First-principles data

formula, case, functional, remark, result
α-quartz SiO2, "P incorporated on the Si sublattice complexed with the O self-interstitial (P_Si–O_i), charge state 0, total spin 1/2, approximate point group C2", PBEsol on HSE06 geometries, -, sum of O atomic spin populations 1.02 electrons; sum of P atomic spin populations -0.02 electrons; sum of Si atomic spin populations 0.00 electrons
baddeleyite (ZrO2), "Ti incorporated on the Zr sublattice (Ti_Zr), charge state +1, total spin 1/2, approximate point group C1", HSE06, "a lower, rearranged state exists", sum of O atomic spin populations 1.06 electrons; sum of Ti atomic spin populations -0.03 electrons; sum of Zr atomic spin populations -0.03 electrons